*CH₂ → *CH + *H over Ni(111) by rev-vdW-DF2 (remark: not checked against measurements) => energy of reaction with all species adsorbed separately -0.38 eV
S–Kr pair (neutral atoms, isolated), lowest of the calculated electronic states by scalar-relativistic r2SCAN => energy spacing of the two most stable electronic configurations identified at an interatomic distance of 0.5 Å 0.88 eV, energy spacing of the two most stable electronic configurations identified at an interatomic distance of 0.8 Å 0.43 eV, energy spacing of the two most stable electronic configurations identified at an interatomic distance of 2.2 Å 0.74 eV, energy spacing of the two most stable electronic configurations identified at an interatomic distance of 2.4 Å 0.17 eV, energy spacing of the two most stable electronic configurations identified at an interatomic distance of 2.6 Å 0.82 eV, energy spacing of the two most stable electronic configurations identified at an interatomic distance of 2.8 Å 0.56 eV
silicon (100) surface in the 2×1 reconstruction with one chlorine atom at each end of every dimer, etch step (*Si)2(*SiCl)SiCl + MeOH(g) → (*Si)2(*SiCl)Si(OCH3) + HCl(g) (MeOH replacing Cl), periodic slab with a lateral area of 1.18 nm² by transition-state theory on rev-vdW-DF2//r2SCAN+rVV10 (remark: r2SCAN+rVV10 missed its lab check on barriers) => log10 reaction rate (s⁻¹ per free site, from gas, 1 Torr, 25 °C) -5.6, log10 reaction rate (s⁻¹ per free site, from gas, 1 Torr, 250 °C) -2.8, log10 reaction rate (s⁻¹ per free site, from gas, 1 Torr, 600 °C) -1.1, log10 k (k in s⁻¹, reaction from the adsorbed state, 25 °C) 1.6, log10 k (k in s⁻¹, reaction from the adsorbed state, 250 °C) 5.3
a-Si₃N₄ surface bearing 4.3 NH₂ groups and 4.3 NH groups per nm², reaction N-H* + Ru(tmm)(CO)3 → N-Ru(CO)3(tmm·H)* (Ru(tmm)(CO)3 = tricarbonyl(trimethylenemethane)ruthenium) at a full inhibitor layer of butylamine (bound by BuNH2 → C4H11N*; 1.7 per nm²), less one molecule per cell,, 1.16 nm² periodic slab, gas held at 10 Pa by transition-state theory on rev-vdW-DF2//r2SCAN+rVV10 (remark: not checked against measurements; a lower path may exist; from a constrained structure, not a true saddle; its edge-sharing tetrahedra may be unusually reactive; one patch of a glass that a learned potential made; the product can fall back, so it assumes a further step that takes 1 s; the slab has a lower form; the true top may be higher; with estimated vibrations) => log10 of the site-normalised net rate (s⁻¹) at 150 °C, parallel reactions not considered -13.9, log10 of the site-normalised net rate (s⁻¹) at 250 °C, parallel reactions not considered -13.8, log10 of the site-normalised net rate (s⁻¹) at 350 °C, parallel reactions not considered -13.8
clean Mo(110), reaction MoCl5 → MoCl4* + Cl* at a full inhibitor layer of hexanethiol (bound by HexSH → C6H13* + S* + ½ H2; 2.6 per nm²), lateral cell area: 1.54 nm² by rev-vdW-DF2//r2SCAN+rVV10 (remark: not checked against measurements; its electronic state is in doubt; other bonds change too; the inhibitors move aside, over an unknown barrier) => reaction energy from the separated reactants to the adsorbed products -2.79 eV
W6 cluster on W(110), no reaction with the surface by RPBE (remark: the same calculation in r2SCAN+rVV10 missed its lab check) => energy of the heaped or upright form less the flat-lying form 1.69 eV
CHCHCCHCH* dissociation into CHCHC* and C₂H₂* on the Al-terminated θ-CuAl₂(001) surface by RPBE//rev-vdW-DF2 (remark: a much lower path may exist) => intrinsic activation energy of the surface step, from the adsorbed reactant 1.64 eV
γ''-Ni₃Nb, r²SCAN geometry by LAK => resistivity–mean free path product for transport along a, constant-λ approximation 12.3 ×10⁻¹⁶ Ω m², product of bulk resistivity and electron mean free path for current along c, with constant mean free path 16.2 ×10⁻¹⁶ Ω m², ρ×λ figure of merit (constant mean free path, from the isotropic average of the conductivity tensor) 13.4 ×10⁻¹⁶ Ω m²